Computed values

An O atom (bonded to 4 In; 3.54 Å from the defect) at interstitial H (charge -1; as a hydroxyl; nearest metals Ga at 2.3 Å, In at 2.4 Å, In at 2.5 Å, In at 2.7 Å and In at 2.8 Å) in amorphous indium-gallium oxide (2:1 In:Ga) was studied in LAK on r2SCAN geometries (remark: such values missed their lab check; a learned potential made the glass; it may ionize in a larger cell; metals trap two of the electrons, and in HSE06 such forms are almost never as stable as charge +1), where its ¹⁷O C_Q equals 1.45 MHz.
Within r²SCAN, an O atom (bonded to 2 In and 2 Zn at 2.00 to 2.20 Å) in In-Ga-Zn oxide (amorphous, 5:1:3 metal atomic ratio) (defect-free, quenched sample 6) (remark: such values missed their lab check; a learned potential made the glass) is found to have a ¹⁷O C_Q of 2.14 MHz and a quadrupolar asymmetry parameter η_Q of 0.85.